Relaxed structures from a DFT study of In at the coincidence interface of Rh(111) with Ti-terminated TiN(111)

They can include metastable forms and reference structures, such as a clean host or a free molecule. Learned potentials proposed many of the starting structures, and made any amorphous part.

A slab (InN39Rh96Ti52, net moment 9.8 μB), relaxed in r2SCAN with the first 42 atoms held:
188
Lattice="10.7495 0 0 -5.3747 9.3093 0 0 0 33.36" pbc="T T F"
N -0.822 3.368 12.535
N 2.042 4.051 12.544
N -2.903 5.515 12.544
N -0.008 6.21 12.513
N 2.861 6.926 12.535
N -2.062 8.337 12.535
N 0.837 9.066 12.544
N 9.095 0.505 12.559
N 1.25 1.18 12.559
N 4.157 1.887 12.59
N 7.029 2.67 12.59
N 4.915 4.766 12.59
N 5.756 7.637 12.559
Ti 10.742 0.004 13.714
Ti 2.906 0.68 13.732
Ti 5.868 1.401 13.734
Ti 8.7 2.19 13.732
Ti 0.792 2.842 13.739
Ti 3.639 3.526 13.734
Ti 6.594 4.394 13.734
Ti -1.244 5.057 13.727
Ti 1.609 5.716 13.727
Ti 4.495 6.453 13.732
Ti -3.324 7.202 13.739
Ti -0.388 7.858 13.727
Ti 2.509 8.586 13.739
Rh -0.04 1.537 15.825
Rh -0.008 6.21 15.833
Rh 4.056 8.519 15.825
Rh -4.039 8.576 15.825
Rh 8.003 1.464 15.874
Rh 2.625 1.646 15.874
Rh -1.332 3.81 15.857
Rh 1.386 3.95 15.861
Rh -2.662 6.133 15.861
Rh 5.472 6.212 15.874
Rh 2.733 6.264 15.857
Rh 1.253 8.548 15.861
Rh -1.425 8.557 15.857
Rh 5.28 1.582 15.988
Rh 6.731 3.795 15.988
Rh 4.089 3.945 15.988
In 7.426 0.96 4.208
Ti 10.726 0.009 6.49
Ti 2.891 0.726 6.495
Ti 5.792 1.433 6.535
Ti 8.662 2.145 6.53
Ti 0.813 2.873 6.496
Ti 3.713 3.577 6.501
Ti 6.611 4.285 6.498
Ti -1.248 5.011 6.495
Ti 1.654 5.738 6.496
Ti 4.535 6.451 6.495
Ti -3.317 7.166 6.492
Ti -0.411 7.895 6.493
Ti 2.472 8.612 6.53
N 4.536 0.241 7.634
N -0.414 1.677 7.629
N 2.471 2.39 7.627
N 5.364 3.113 7.636
N 8.26 3.83 7.634
N 0.409 4.542 7.624
N 3.302 5.251 7.627
N 6.19 5.968 7.62
N -1.66 6.689 7.617
N 1.231 7.401 7.63
N 4.131 8.119 7.631
N -3.731 8.837 7.617
N 7.434 0.963 7.679
Ti 1.236 1.194 8.836
Ti -0.834 3.351 8.843
Ti 2.059 4.058 8.838
Ti 4.953 4.778 8.846
Ti -2.907 5.498 8.836
Ti -0.01 6.211 8.833
Ti 2.888 6.921 8.843
Ti 5.779 7.643 8.836
Ti -2.072 8.359 8.836
Ti 9.092 0.485 8.853
Ti 4.126 1.915 8.851
Ti 7.018 2.637 8.862
Ti 0.821 9.074 8.854
N 10.746 0.003 10.096
N 2.889 0.714 10.096
N 5.781 1.441 10.111
N 8.678 2.16 10.103
N 0.827 2.865 10.091
N 3.715 3.583 10.104
N 6.602 4.306 10.106
N -1.25 5.019 10.086
N 1.645 5.732 10.086
N 4.536 6.449 10.096
N -3.321 7.162 10.09
N -0.425 7.88 10.089
N 2.473 8.603 10.098
Ti -0.41 1.681 11.343
Ti 0.413 4.54 11.349
Ti -1.666 6.681 11.349
Ti 4.117 8.125 11.342
Ti -3.728 8.825 11.34
Ti 4.55 0.238 11.36
Ti 7.446 0.971 11.363
Ti 2.476 2.375 11.357
Ti 5.366 3.108 11.387
Ti 8.261 3.837 11.359
Ti 3.289 5.248 11.358
Ti 6.178 5.977 11.357
Ti 1.228 7.41 11.352
Rh 1.329 0.795 18.114
Rh 6.672 0.759 18.148
Rh 9.39 0.765 18.114
Rh 0.009 3.122 18.119
Rh 2.682 3.153 18.148
Rh -1.328 5.418 18.137
Rh 6.751 5.411 18.148
Rh 1.34 5.462 18.137
Rh -2.689 7.74 18.119
Rh -0.032 7.751 18.137
Rh 2.659 7.769 18.119
Rh 5.386 7.762 18.114
Rh 3.984 0.774 18.155
Rh 5.368 3.107 18.191
Rh 8.081 3.075 18.154
Rh 4.04 5.473 18.155
Rh 2.666 -0.001 20.32
Rh 5.35 0.002 20.332
Rh 8.053 0.006 20.318
Rh 10.743 0.004 20.309
Rh -1.338 2.32 20.32
Rh 1.341 2.333 20.318
Rh 4.016 2.335 20.34
Rh 6.713 2.322 20.34
Rh 8.067 4.643 20.332
Rh 0.005 4.655 20.323
Rh 2.689 4.675 20.331
Rh 5.376 4.664 20.341
Rh -1.357 6.978 20.323
Rh 1.335 6.996 20.323
Rh 4.029 7.002 20.32
Rh 6.712 6.982 20.318
Rh -0.002 1.553 22.526
Rh 2.679 1.552 22.529
Rh 5.369 1.553 22.532
Rh 8.063 1.552 22.529
Rh -1.343 3.88 22.524
Rh 1.341 3.883 22.523
Rh 4.026 3.885 22.532
Rh 6.717 3.882 22.532
Rh -2.691 6.209 22.523
Rh -0.004 6.21 22.52
Rh 2.683 6.215 22.524
Rh 5.371 6.215 22.529
Rh -4.038 8.536 22.526
Rh -1.352 8.535 22.524
Rh 1.339 8.537 22.523
Rh 4.028 8.54 22.526
Rh 1.337 0.778 24.71
Rh 4.023 0.778 24.706
Rh 6.712 0.779 24.705
Rh 9.401 0.779 24.71
Rh -0.004 3.106 24.705
Rh 2.681 3.107 24.705
Rh 5.369 3.107 24.707
Rh 8.058 3.106 24.706
Rh -1.349 5.433 24.703
Rh 1.338 5.435 24.703
Rh 4.025 5.436 24.706
Rh 6.713 5.435 24.706
Rh -2.695 7.76 24.706
Rh -0.008 7.761 24.703
Rh 2.681 7.763 24.706
Rh 5.368 7.763 24.71
Rh -0.002 0.004 26.864
Rh 2.686 0.002 26.862
Rh 5.372 0.003 26.859
Rh 8.06 0.005 26.862
Rh -1.344 2.332 26.861
Rh 1.344 2.33 26.862
Rh 4.03 2.33 26.861
Rh 6.717 2.331 26.861
Rh -2.689 4.658 26.859
Rh 0 4.658 26.858
Rh 2.686 4.659 26.859
Rh 5.372 4.658 26.861
Rh -1.346 6.984 26.858
Rh 1.341 6.986 26.858
Rh 4.028 6.986 26.862
Rh 6.715 6.984 26.862
